Calculated properties

1. PtGeS (#29), temperature: 300: Boltzmann equation in the hybrid HSE06 average κ_L at room temperature (HSE06, BTE) 27.98 W/(m K), min. principal κ_L (300 K, BTE, HSE06) 24.18 W/(m K), HSE06 Boltzmann-transport lattice thermal conductivity anisotropy (highest/lowest direction) at room temperature 1.29, phonon ⟨Γ/ω⟩ at room temperature (HSE06, BTE) 0.20 %, HSE06 BTE fraction of phonon thermal conductivity arising from intermode tunneling at room temperature 0.00 %
2. Sb16Se21S3 (P-1), Na on Sb's site: the study of a defect (r2SCAN+rVV10, against HSE06's band edges) defect formation energy at mid-gap under the most favorable growth conditions 0.21 eV
3. Hf2ZrGaN (#63), (130) surface: r²SCAN surface formation energy 1.85 J m⁻²
4. strontium zincate (SrZnO2) (#152): r²SCAN B_0 102 GPa